amorphous In-Ga-Zn-O (In:Ga:Zn = 2:1:3), Zn atom (bonded to 4 O; 3.97 Å from the defect) at an O vacancy holding one H (charge -1; as H on metal; the missing O was bonded to 3 In and 1 Zn; nearest metals In at 2.0 Å, Zn at 2.4 Å, In at 2.4 Å, In at 2.5 Å and Zn at 2.9 Å) by HSE06 on r²SCAN geometries (remark: such values missed their lab check; a learned potential made the glass; metals trap two of the electrons, and in HSE06 such forms are almost never as stable as charge +1; includes a lasting rearrangement of the glass) => C_Q(⁶⁷Zn) 30.7 MHz
amorphous In-Zn oxide (In:Zn = 2:1), Zn atom (bonded to 5 O; 3.08 Å from the defect) at an O vacancy holding one H (charge -1; as H on metal; the missing O was bonded to 4 In; nearest metals In at 2.0 Å, In at 2.2 Å, In at 2.3 Å, In at 2.6 Å and Zn at 3.5 Å) by HSE06 on r²SCAN geometries (remark: such values missed their lab check; a learned potential made the glass; it may ionize in a larger cell; metals trap two of the electrons, and in HSE06 such forms are almost never as stable as charge +1) => C_Q(⁶⁷Zn) 23.0 MHz
amorphous In-Zn oxide (In:Zn = 1:2), Zn atom (bonded to 4 O at 1.92 to 2.07 Å) (the higher in coupling of 2 such), defect-free, quenched sample 4 by LAK on r²SCAN geometries (remark: such values missed their lab check; a learned potential made the glass; the sign means little, as η is near 1) => C_Q(⁶⁷Zn) 22.4 MHz
amorphous In-Ga-Zn oxide (In:Ga:Zn = 1:3:6), Zn atom (bonded to 3 O at 1.84 to 1.90 Å), defect-free, quenched sample 7 by r²SCAN with semicore states (remark: such values missed their lab check; a learned potential made the glass) => C_Q(⁶⁷Zn) 61.3 MHz